First-principles data

TaN in P-62m, nickel hopping between interstitial positions by optB86b-vdW on r2SCAN geometries (remark: not checked against measurements; may not be converged with the cell's size) → highest saddle-point energy along the Ni diffusion path relative to bulk Ni 7.29 eV
the reaction Ni(iPr-amd)2* → Ni(CH3CH(CH2)NC(CH3)NCH(CH3)CH3)(iPr-amd)* + H* on Al/Ni-terminated NiAl(110) precovered with 0.6 iPr-amd per nm², 1.64 nm² cell, iPr-amd: N,N'-diisopropylacetamidinate by harmonic transition-state theory on rev-vdW-DF2 (remark: this method missed its lab check on clean surfaces' barriers; any barrier to entering the layer is left out; may be too fast, as any rise to the separated fragments isn't counted) → log10 of the reactive sticking probability at 300 °C, assuming no blocking by the layer -2.0
first transition state in the aqueous cleavage of the Zr-O bond of Zr(OSiH3)2(OH)-OSiH3 (a cluster model of a silicate of Zr) by HF with H3O⁺, 3 further explicit waters, etchant at 1 mol/L, its parts already together, a path on which the metal first binds the new group; at this point: Zr-F forms by B3LYP-D4/C-PCM → length of the Zr–O bond to the leaving group 1.982 Å, absolute value of the imaginary frequency 133 1/cm, zirconium–fluorine separation along the forming bond 2.590 Å, entering group–reaction centre–leaving group angle 74 deg
homogeneous gas reaction in which RuCl₂(CO)₂ oxidatively adds CH₄ to afford RuH(CH₃)Cl₂(CO)₂ by transition-state theory with Eckart tunneling on r2SCAN-D4//ωB97X-D3(BJ) (remark: the same calculation in ωB97M-V missed its lab check on rates; a lower saddle may exist; may be far slower at low pressure) → base-10 logarithm of the limiting high-pressure rate constant k∞ in cm³ molecule⁻¹ s⁻¹ at 100 °C -30.4, base-10 logarithm of the limiting high-pressure rate constant k∞ in cm³ molecule⁻¹ s⁻¹ at 200 °C -26.7, base-10 logarithm of the limiting high-pressure rate constant k∞ in cm³ molecule⁻¹ s⁻¹ at 300 °C -24.2, base-10 logarithm of the limiting high-pressure rate constant k∞ in cm³ molecule⁻¹ s⁻¹ at 400 °C -22.5
MgO in Fm-3m, nitrogen atom occupying an oxygen lattice site complexed with a magnesium vacancy, charge -1, spin 1, about C2v symmetry, nucleus: O with 6 Mg at 2.09 to 2.11 Å, 3.01 Å from the atom with the most spin, mean of 2 alike by DD-PBE0 on HSE06 geometries → ¹⁷O A_iso 1.38 MHz, anisotropic ¹⁷O hyperfine coupling constant b (A∥ = a + 2b) -0.13 MHz, spin density integrated over the atom's Voronoi cell -0.003 electrons
MFM capacitor at V = 0 (film: Pca21 HfO₂ (111), both electrodes: Ru (0001)), 6 cation planes thick, hcp Ru strained to fit the film, abrupt single-domain model, polarization counted from cubic fluorite, with 1 O added for each outermost cation at its top interface by TASK on r2SCAN+rVV10 geometries (remark: not checked against measurements) → shift in the average of the top and bottom electron barriers on switching the polarization from down to up -0.08 eV
amorphous gallium-zinc oxide (1:5 Ga:Zn), H atom (neighbours Ga at 1.61 Å (which has 3 O), Zn at 1.86 Å (3 O); nearest O at 2.76 and 2.81 Å) at an O vacancy holding two H (charge +2; as one H on metal and a hydroxyl; the missing O was bonded to 1 Ga and 3 Zn; nearest metals Ga at 1.8 Å, Zn at 1.9 Å, Zn at 2.5 Å, Ga at 3.2 Å and Zn at 3.2 Å) by HSE06 on r2SCAN geometries (remark: such values missed their lab check, which had only other elements; a learned potential made the glass) → C_Q(²H) 0.068 MHz, electric field gradient asymmetry parameter 0.28
Zn diffusion along the coincidence-site-lattice interface between Cu(111) and O-terminated α-quartz SiO₂(0001), periodic interface cell with 4:1 surface cells, 0° between the lattices, SiO₂ strain 2.8% × 2.8% by RPBE (remark: the same calculation in r2SCAN missed its lab check; an idealized interface) → energy penalty for substitutional occupancy by Zn relative to its most stable state there 0.00 eV, relative stability of the Zn_Cu–V_Cu pair (energy above the most stable Zn state there) 0.06 eV, relative energy of the Zn interstitial or interstitialcy, referenced to the most stable Zn state there 0.30 eV
amorphous In-Ga-Zn oxide (In:Ga:Zn = 1:1:2), In atom (neighbours O at 2.14, 2.17, 2.18 and 2.18 Å; H at 2.38 Å; nearest metal Zn at 2.75 Å; 2.02 Å from the defect) with the most spin in its sphere at an O vacancy holding one H (charge 0; as H on metal; the missing O was bonded to 3 In and 1 Zn; nearest metals Zn at 1.9 Å, In at 2.0 Å, In at 2.3 Å, In at 2.6 Å and Zn at 3.7 Å) by HSE06 on r2SCAN geometries (remark: not checked against measurements; a learned potential made the glass; it may ionize in a larger cell; this method's Ga and In couplings were 30 to 70% too small in two measured radicals; the isotropic part lacks core polarization; this form is never the stable one in HSE06) → a_iso(¹¹⁵In) 5420 MHz, weakest principal hyperfine coupling to the indium-115 nucleus 5353 MHz, principal hyperfine parameter Aii of ¹¹⁵In (second largest in magnitude) 5357 MHz, principal ¹¹⁵In hyperfine coupling constant of greatest magnitude 5551 MHz
beta-Ga₂O₃ in C2/m, beryllium atom occupying a gallium lattice site complexed with a fluorine atom occupying an oxygen lattice site, +1 charge state, on 4-fold gallium and 3-fold oxygen sites, in C1 symmetry by r2SCAN → mean Be–O distance (defect Be to 2 O neighbours) 1.611 Å, F–Be bond length at the defect 1.843 Å, total spin moment m_spin 1 Bohr magnetons
NiCp(NO) adsorbed on Ni-terminated δ-Ni2Si(100) (axes b < a < c) precovered with 2.9 N(CH3)2 per nm², surface cell area 1.05 nm² by RPBE//rev-vdW-DF2 (remark: the same calculation in rev-vdW-DF2 missed its lab check on clean surfaces; the layer rearranges into a higher form than its reference, and a lower one may exist; an adsorbate's ring lies on the surface, and has nearly left its metal) → chemisorption or physisorption energy (negative if bound) -0.18 eV, change in adsorption energy relative to the clean surface (positive = weaker binding) 1.16 eV
the gas-phase protolysis Ir(acac)(CO)2 + (CH3)3CNH2 → Ir((CH3)3CNH)(CO)2 + Hacac, Hacac: acetylacetone (enol), acac: acetylacetonate by r2SCAN-D4//ωB97X-D3(BJ) (remark: the same calculation in ωB97M-V missed its lab check on transition metals' reaction enthalpies) → 298 K reaction enthalpy 116.0 kJ mol⁻¹